Computed values

1. Zn7MgSe8 (No. 216), substitutional Re on the Mg site, ordered alloy: DD-RSH-CAM nearest-neighbour Re–Se distance, charge state +3 2.33 Å, Re displacement from the ideal lattice site, charge state +3 0.02 Å, nearest-neighbour Re–Se distance, charge state +2 2.37 Å, Re displacement from the ideal lattice site, charge state +2 0.02 Å, nearest-neighbour Re–Se distance, charge state +1 2.41 Å, Re displacement from the ideal lattice site, charge state +1 0.01 Å